Simulation summary

compound	symmetry	system	functional	remark	result
gas-phase dissociation Zr(NH2)2(NMe2)⁺ → Zr(NH2)2 + NMe2⁺	-	-	ωB97M-V//ωB97X-D3(BJ)	not checked against measurements; a ground state's spin is unsure; spin-contaminated; the ion is taken intact, though it has a lower isomer	dissociation energy at 0 K 7.27 eV
isolated neutral N–Xe atom pair	-	most stable electronic state found	scalar-relativistic r2SCAN	-	highest occupied orbital energy (3 Å apart) -7.78 eV; highest occupied orbital energy (3.25 Å apart) -8.10 eV
2H-MoSe2:Br (P63/mmc, [Br] = 5.0×10²⁰ cm⁻³, 1.56% of Se sites)	-	bulk layered compound, periodic impurities in the neutral charge state, lattice vectors from r2SCAN+rVV10 before doping, SOC off	r2SCAN on r2SCAN+rVV10 geometries	the same calculation in HSE06 missed its lab check	calculated change in the band gap (undoped host with as many electrons in jellium) -0.002 eV
slab model of the orthorhombic Pca21 ZrO2 (101) surface (free-standing, 8 cation layers)	-	polar axis: c, cell: 1x2 (74 Å²), positive face: F⁻ added, negative face: F replaces O, 3 of each per cell	r2SCAN+rVV10	not checked against measurements	change from the bulk in the spacing between cation layers 7 and 8 (counted from the polarization's positive face) -7.9 %
dissociative electron attachment to gas-phase AlH2(OH) yielding AlH(OH)⁻ + H	-	-	B2GP-PLYP-D3(BJ)//ωB97X-D3(BJ)	not checked against measurements	thermochemical threshold energy at 0 K 2.56 eV
the gas-phase reaction Zr(allyl)(NMe2)3 → Zr(NMe2)3 + allyl	-	-	PBE0-D3(BJ)	-	shortest Zr-C distance to the leaving ligand in the reactant 2.448 Å; longest Zr-C distance to the leaving ligand in the reactant 2.528 Å; total Wiberg-Mayer bond order to the leaving ligand 0.96; Bader charge on the leaving ligand in the reactant -0.56 e; electronic dissociation energy to unrelaxed fragments 334 kJ/mol
gas-phase reaction Ru(hfac)2 → Ru(hfac) + hfac	-	hfac: hexafluoroacetylacetonato	PBE0-D3(BJ)	-	Ru-O distance to the leaving ligand in the reactant 1.999 Å; total Wiberg-Mayer bond order to the leaving ligand 0.89; Bader charge on the leaving ligand in the reactant -0.67 e; electronic dissociation energy to unrelaxed fragments 511 kJ/mol
Σ13 [001] STGB with a (320) boundary plane in FCC Au	-	-	r²SCAN	not checked against measurements	work of separation 1.88 J/m²
amorphous InGaZnO4 quenched at 3 K/ps	-	O atom (bonded to 1 In and 2 Ga at 1.82 to 2.09 Å), sample 4, generated by quenching, no defect introduced	HSE06 on r2SCAN geometries	such values missed their lab check; a learned potential made the glass	quadrupole coupling C_Q of ¹⁷O 5.97 MHz
gaseous SiEt(NMe2)2	-	name: bis(dimethylamido)(ethyl)silicon	ωB97X-D3(BJ)	-	lowest Hirshfeld spin population on one dimethylamido ligand 0.11; highest Hirshfeld spin population on one dimethylamido ligand 0.13
OH-terminated amorphous Al2O3 (7.2 OH nm⁻²)	-	reaction O-H* + WCl5 → O-WCl4* + HCl at a full inhibitor layer of acetic acid (bound by AcOH + OH* → C2H3O2* + H2O; 5.4 per nm²), less one molecule per cell,, 1.11 nm² periodic slab, gas held at 10 Pa	transition-state theory on r2SCAN+rVV10	not checked against measurements; from a constrained structure, not a true saddle; one patch of a glass that a learned potential made; the reference layer relaxed to a lower form; the slab has a lower form; with estimated vibrations	log10 of the net rate per site in s⁻¹, ignoring competing reactions (250 °C) -16.2; log10 of the net rate per site in s⁻¹, ignoring competing reactions (400 °C) -12.4; log10 of the net rate per site in s⁻¹, ignoring competing reactions (550 °C) -10.2
gas-phase reaction GeCl3(OiPr) → GeCl3 + OiPr	-	-	CCSD(T)//PBE0-D3(BJ)	not checked against measurements	bond dissociation enthalpy at 298 K 380.6 kJ/mol
the aqueous cleavage of the Si-Ge bond of SiH2(OH)-Ge(SiH3)3 (a cluster model of SiGe) by HF2⁻	-	3 further explicit waters, etchant at 1 mol/L, associative path	ωB97M-V/C-PCM//B3LYP-D4	this method missed its lab check; no saddle was found, so a constrained structure stands in for it	Gibbs energy of the first transition state relative to the separated reactants (Si-F forms, 25 °C) 72.4 kJ/mol
Ni/Cl/Si(100)-(2×1) (single Ni adatom, one Cl per dimer atom)	-	-	r2SCAN+rVV10	it lies within the top layers, so is no ordinary adatom	distance to the nearest Si atom (at its lowest site) 2.20 Å; height above the clean surface's outermost atom (at its lowest site) -2.33 Å; Bader charge (at its lowest site) -0.58 e; magnitude of its Hirshfeld spin moment (at its lowest site) 0.00 μB
Ge(100) slab with HCl uptake of 1.6 molecules per square nanometre, built from the bare p(2×2) surface with buckled dimers	-	lateral cell area of 1.28 nm²	HSE06//r2SCAN+rVV10	r2SCAN+rVV10 missed its lab check on level shifts	highest occupied level of the slab (relative to vacuum) -5.69 eV; lowest unoccupied level of the slab (relative to vacuum) -4.59 eV
zinc-blende BP	-	Cr_{i}, charge q = 0, n_def = 1×10²⁰ cm⁻³	HSE06 (partly with r2SCAN force constants) + T-matrix and Boltzmann transport	the same calculation in r2SCAN missed its lab check; from a small supercell, whose images affect the defect strongly	mean phonon-defect scattering rate from the force-constant change alone (1.5 THz) 0.033 ns⁻¹; mean phonon-defect scattering rate from the force-constant change alone (2 THz) 0.11 ns⁻¹; mean phonon-defect scattering rate from the force-constant change alone (3 THz) 0.62 ns⁻¹; mean phonon-defect scattering rate from the force-constant change alone (4 THz) 2.5 ns⁻¹; mean phonon-defect scattering rate from the force-constant change alone (6 THz) 48 ns⁻¹; mean phonon-defect scattering rate from the force-constant change alone (8 THz) 160 ns⁻¹
bixbyite In2O3	Ia-3	Li_{In}, charge 0, on the In site with 6 O at 2.13 to 2.23 Å, atom: O with 1 O at 1.51 Å, 1 Li at 2.10 Å and 2 In at 2.32 to 2.36 Å, 2.1 Å from the defect	HSE06 ΔSCF on r2SCAN geometries	such values missed their lab check	core-level O 1s binding-energy shift (relative to the perfect crystal) 1.87 eV
quartz (SiO2)	P3221	Sn_{Si}–C_{O} complex, charge -1, spin 1/2, about C1 symmetry, nucleus: O with 2 Si at 1.60 to 1.61 Å, 2.86 Å from the atom with the most spin	PBEsol on HSE06 geometries	-	isotropic ¹⁷O hyperfine coupling a -6.99 MHz; axial ¹⁷O hyperfine coupling b (A∥ = a + 2b) -1.96 MHz; quadrupole coupling eQVzz/h of ¹⁷O -5.45 MHz; net spin on the atom (in its Voronoi cell) 0.015 electrons
SiCl4 adsorbed on GaAs(100)-(2×2), ending in As-S pairs	-	coverage 0.78 × 10¹⁴ cm⁻², molecular state	r2SCAN+rVV10	not checked against measurements	adsorption energy (negative if bound) -0.51 eV
SiHOC(CH3)(CHC(CH3)(O))(ads) → SiOC(CH3)(CHC(CH3)(O))(ads) + H(ads) on CoSi2(111) (Si-terminated)	-	-	RPBE//rev-vdW-DF2	-	activation barrier from the adsorbed reactant 1.10 eV
4H-SiC	P63mc	F on C's site next to interstitial F, 4H polytype, charge +1, spin 1/2, on the quasi-cubic site of C, about C1 symmetry, nucleus: Si with 1 F at 1.82 Å and 3 C at 1.83 to 1.86 Å, with the most spin	r2SCAN on HSE06 geometries	probably depends on the cell's size; the isotropic part lacks core polarization	isotropic ²⁹Si hyperfine coupling a -58.6 MHz; axial ²⁹Si hyperfine coupling b (A∥ = a + 2b) -17.8 MHz
cubic TiSrO3	-	Ni_{i}	r2SCAN with HSE06 band edges + a polaron self-interaction correction	a lower state may be missing; less sure for a partly filled d or f shell; the host's gap is unsure	transition level above valence band (+2/+1) 2.56 eV; transition level below conduction band (+2/+1) 0.77 eV
8-cation-layer free-standing (100) slab of NaCl-type MgO (Fm-3m)	-	(2×2) cell, 2 H2O(ads)/35 Å² on each side	LDA on r2SCAN+rVV10 geometries	not checked against measurements; sensitive to the arrangement of H	magnitude of the difference between its faces' vacuum levels 0.01 eV
reaction RhF6(g) + 7 AlI3(g) → RhAl(s) + 6 AlFI2(g) + 9/2 I2(g)	-	-	ωB97M-V with measured sublimation enthalpies and rev-vdW-DF2's formation energy of the solid	this method missed its lab check	reaction enthalpy at 298 K -11.11 eV